Calculated properties

According to LDA, cerium-doped rocksalt Zn0.67Mg0.33O, dopant site fraction 2.08%, compensating cation-vacancy site fraction 2.08% (fully relaxed, single Zn30Mg16CeO48 SQS) (remark: the same calculation in r2SCAN+rVV10 missed its lab check) has an energy relative to the wurtzite phase of 25.6 meV per formula unit.

At the LDA level, (Ga, Y) co-doped layered hexagonal AlN with 16.7% Ga and 16.7% Y on the cation sites, layers held flat (fully relaxed, single Al32Ga8Y8N48 SQS) (remark: not checked against measurements) shows an energy relative to the wurtzite phase of 223.5 meV per formula unit.

At the r²SCAN level, Li/Y co-doped rocksalt ZnO with 16.7% Li and 16.7% Y on the cation sites (fully relaxed, single Zn32Li8Y8O48 SQS) (remark: the same calculation in r2SCAN+rVV10 missed its lab check) shows an energy relative to the wurtzite phase of 42.3 meV per formula unit.

At the HSE06 on r²SCAN+rVV10 geometries level, B3-type ZnO:Sc with cation-site occupancies of 8.33% Sc and 4.17% compensating vacancies (fully relaxed, single Zn42Sc4O48 SQS) (remark: not checked against measurements) shows an energy relative to the wurtzite phase of 23.1 meV per formula unit.